Calculated properties

rhombohedral Mg₇Se₅Te₂ (R3m), +2% strain along the [112̄0] axis, no transverse cell relaxation by PET-OMat-S (machine-learned potential) -> strain-induced change in total energy 2.259 meV per atom, axial stress under uniaxial loading (tensile positive) 1.235 GPa
Rh4InAl3 (P4/mmm), -3% biaxial strain in the (001) plane by PET-OMAD-S (machine-learned potential) -> strain-induced change in total energy 10.22 meV per atom, average in-plane stress (tensile positive) -3.955 GPa
orthorhombic Ba₄Mg₄AsP₃O₂ (Amm2), -3% equibiaxial strain in (010) by DFT-r2SCAN (remark: doubtful: two programs disagree under PBEsol) -> strain-induced change in total energy 18.32 meV per atom
monoclinic HfZr₂Pd₄As₄ (Pm), under uniaxial strain of +2.25% in the [001] direction by PET-MAD-S 1.6 (machine-learned potential) -> strain-induced change in total energy 3.863 meV per atom, axial stress under uniaxial loading (tensile positive) 2.914 GPa
tetragonal MoWO₆ (P4mm), -1% equibiaxial strain in (001) by DFT-PBEsol -> strain-induced change in total energy 3.908 meV per atom, average in-plane stress (tensile positive) -4.211 GPa
trigonal Si₅Ge₆C (P3m1), under uniaxial strain of -0.75% in the [0001] direction by GFN1-xTB (tight binding) -> strain-induced change in total energy 0.487 meV per atom, axial stress under uniaxial loading (tensile positive) -0.973 GPa
LaAuCuGa2 (P4/nmm), -0.5% biaxial strain in the (001) plane by SevenNet-l3i5 (machine-learned potential) -> strain-induced change in total energy 0.229 meV per atom, average in-plane stress (tensile positive) -0.374 GPa
monoclinic C₅H₄N₂Se₂ (P2₁/m), -1% equibiaxial strain in (010) by rVV10 -> strain-induced change in total energy 0.494 meV per atom, average in-plane stress (tensile positive) -0.676 GPa
monoclinic Zr₄Te₅S (C2/m), -3% equibiaxial strain in (010) by DFT-r2SCAN -> strain-induced change in total energy 19.72 meV per atom, average in-plane stress (tensile positive) -4.084 GPa
orthorhombic Ta₆V₂Pd (Immm), under uniaxial strain of +1% in the [010] direction by SevenNet-0 (machine-learned potential) (remark: doubtful: it relaxed to a cell whose proportions differ from the given one's by over 8%) -> strain-induced change in total energy 0.336 meV per atom, axial stress under uniaxial loading (tensile positive) 0.631 GPa
tetragonal Mg₂AuInS₄ (I4̄2m), +3% equibiaxial strain in (001) by PET-MAD-S 1.6 (machine-learned potential) -> strain-induced change in total energy 5.894 meV per atom, average in-plane stress (tensile positive) 1.322 GPa
hexagonal molybdenum mononitride (P6₃/mmc), under uniaxial strain of +0.8% in the [11̄00] direction by PET-OMat-S (machine-learned potential) -> strain-induced change in total energy 0.928 meV per atom, axial stress under uniaxial loading (tensile positive) 3.667 GPa
cubic TaMnCoAl (F4̄3m), +1.6% equibiaxial strain in (110) by GAM -> strain-induced change in total energy 8.102 meV per atom, average in-plane stress (tensile positive) 6.539 GPa
tetragonal Cu₈Ge (I4/mmm), -1% equibiaxial strain in (001) by PET-MAD-S 1.6 (machine-learned potential) -> strain-induced change in total energy 0.968 meV per atom, average in-plane stress (tensile positive) -1.355 GPa
hexagonal Cu₃Sn (P6₃/mmc), +2.4% (112̄0) biaxial strain, out-of-plane dimension fixed by PET-MAD-S 1.6 (machine-learned potential) -> strain-induced change in total energy 11.66 meV per atom, average in-plane stress (tensile positive) 5.206 GPa
rhombohedral HgZn₃S₂Se₂ (R3m), +1% equibiaxial strain in (0001) by DFT-PBEsol -> strain-induced change in total energy 1.492 meV per atom, average in-plane stress (tensile positive) 1.131 GPa